Simulation summary

rhombohedral Co5PdPt2 (R3m, no. 160) by EAM (force field) → Hill-averaged shear modulus GH 61.08 GPa, isotropic Young's modulus in the Voigt–Reuss–Hill (VRH) scheme 165.9 GPa, stiffness matrix element C11 302.1 GPa, stiffness matrix element C12 158.6 GPa, stiffness matrix element C13 133.9 GPa, stiffness matrix element C33 298.0 GPa
corundum-type In2O3 (R-3c), Li substituting for In, 25% Li by DFT-PBEsol → total spin moment per cell 2 μ_B, maximum local spin moment 0.369 μ_B
monoclinic Cu2Y3Zn4 (001) surface (C2/m, no. 12), 7.6 Å thick film by WC (remark: doubtful: it includes the strain energy of another functional's geometry) → surface formation energy 1.31 J/m^2
monoclinic AlCo2CuPt4 (Cm, no. 8) by EAM (force field) → Hill-averaged shear modulus GH 61.81 GPa, isotropic Young's modulus in the Voigt–Reuss–Hill (VRH) scheme 169.2 GPa, Voigt-Reuss-Hill Poisson ratio ν_VRH 0.369, polycrystalline longitudinal sound velocity 4.414 km/s, vt (polycrystal) 2.013 km/s, ΘD (elastic) 284.0 K
triclinic Mo2Ta3W2 (P-1, no. 2) by DFT-PBEsol (remark: without LO-TO splitting) → highest phonon wavenumber at q = 0 (without LO–TO splitting) 229 cm⁻¹
TbCuSb2 (P4/nmm) by DFT-r2SCAN → magnetic moment 1.47 Bohr magnetons per atom
orthorhombic BaPb4S3Te2 (Imm2, no. 44) by DFT-r2SCAN → volume 31.3 Å³ per atom
trigonal Mo2S5TeW (P3m1, no. 156), Sb_{Te}, substitution level 1/7 by rVV10 (remark: doubtful: the moment doesn't fit the electron count, so bands are partly filled on this k-mesh) → total spin moment per cell 0.553 μ_B, maximum local spin moment 0.061 μ_B